Simulation summary

[r²SCAN] BiInO4 (P2/c), (111) surface, ending in O over O, from the bulk band edges: surface ionization energy = 5.97 eV
[HSE06] (113)-oriented AsFeLaO surface (P4/nmm), Fe2As1.5 (out of Fe2As2) termination above La, from the bulk band edges: surface ionization energy = 4.29 eV